Computed values

| Formula | Space group | Theory | Theoretical bandgap energy [eV] | observed |
|---|---|---|---|---|
| VNb3O8 | Cm | HSE06 | 0.48 | - |
| LaAsP4 | P21/m | r2SCAN+rVV10 | 0.25 | - |
| NiNb3S6 | P6322 | r²SCAN | 0.00 | band gap 0 eV (metallic, no gap) |
| VAlO4 | P-1 | HSE06 | 4.84 | - |
| CrCuSr2O3S | P4/nmm | HSE06 | 2.91 | - |
| PtAc6Te5 | C2/m | HSE06 with spin-orbit coupling | 0.00 | - |
| TiS | P63/mmc | PBEsol | 0.00 | - |
| GdLaO2 | R-3m | HSE06 | 0.00 | - |
| ferroelectric RbH2PO4 | - | r²SCAN | 6.03 | - |
| BeSnSb2 | I-42d | vdW-DF-cx | 0.00 | - |
| Pb3SrS4 | Pm-3m | HSE06 | 0.90 | - |
| Li9NS3 | Pm-3m | HSE06 | 3.49 | - |